DFT results

Be2MgZnGe4N8 (space group Pm) was studied in SevenNet-0 (machine-learned potential), where its shear modulus (VRH average) equals 93.97 GPa, its Young's modulus (Voigt–Reuss–Hill average) equals 237.6 GPa, its max. Γ phonon freq. (computed cell) equals 757.7 cm⁻¹, its BeZnGe2N4–BeMgGe2N4 mixing energy (Ama2 endmembers as reference) equals -0.943 meV per atom, its Poisson's ratio (Voigt–Reuss–Hill average) equals 0.264 and its isotropic aggregate V_P equals 7.676 km s⁻¹. Ru2InPb3 (space group Fmmm) was studied in PET-OMAD-S (machine-learned potential) (remark: doubtful: the cell and its end members may not have kept one structure), where its RuIn2–RuPb2 mixing energy (P4/mmm endmembers as reference) equals 24.30 meV per atom. Within r²SCAN, Cu5PdIn2SnSb (space group Pm) is found to have a V/N of 17.3 Å^3/atom. an Ag(311) slab (7.3-Å-thick slab) was studied in mBEEF, where its calculated E_gap equals 0.00 eV. When bulk Ag (Fm-3m) is measured, the band gap is 0 eV (a metal, no gap). Within DD-RSH-CAM, Bi substituting for Cd in RbCdZrF7 (space group Cmcm) (1 in 4) is found to have a calculated width of the largest electronic gap close to E_F of 5.019 eV, a calculated E_LUMO − E_HOMO of 4.577 eV, a total spin moment per cell of 1 Bohr magnetons and a largest single-site spin moment (m_max) of 0.246 Bohr magnetons. A (001)-oriented film of La3Pt2Cu4 (~8 Å thick ({10-11} of the parent hexagonal lattice)) was studied in MVS, where its electron work function equals 3.11 eV. Within HSE, ScAu5 (space group C2/m) is found to have a calculated E_gap of 0.00 eV. CrFe4Rh (space group F-43m) was studied in GGA-PBEsol (remark: doubtful), where its unit-cell parameter a equals 6.509 Å. Rh(In) in delafossite CuInO2 (1/7 substitution) was studied in r2SCAN-L (remark: doubtful: it includes the strain energy of another functional's geometry), where its ΔE_sub equals 1.98 eV. Within TASK, Ba2SiGeN4 (space group I-4) is found to have an absorption edge at α = 10 μm⁻¹ of 4.273 eV, a reflectance R at λ = 589 nm of 14.89 %, a real refractive index (589 nm) of 2.257, an extinction coefficient at 589 nm of 0.000, a real refractive index (193 nm) of 2.611 and an extinction coefficient at 193 nm of 1.036. TaMoRhCo (space group Fmmm) was studied in HSE, where its calculated E_gap equals 0.00 eV. Within PBEsol+D3(BJ), v(Tl)^0 in LaHg2Tl (space group Fm-3m) (32 atoms/cell) is found to have an electronic density of states near the Fermi level (within about 0.4 eV) of 0.482 states/eV per atom. Within r²SCAN, a PdZrSb2(100) slab (space group P4/nmm) (6.3-Å-thick slab) is found to have an avg. NN distance r_NN of 2.791 Å, an extent of the slab's atomic coordinates along the surface normal of 4.939 Å and a shortest interatomic distance of 2.599 Å. Within DD-RSH-CAM, S(Se)^0 in SnPtS3Se (space group Cm) (36 atoms/cell) is found to have a calculated width of the largest electronic gap close to E_F of 1.444 eV and a calculated E_LUMO − E_HOMO of 1.444 eV. Within rMS-RPBEl, O substituting for C in YCoC (space group P42/mmc) (1 in 8) (remark: doubtful) is found to have a total spin moment per cell of 7.386 Bohr magnetons. Within PET-OMAD-S+D3(BJ) (machine-learned potential), CuCd2GaSe4 (space group Pmn21) is found to have a bulk modulus B of 63 GPa.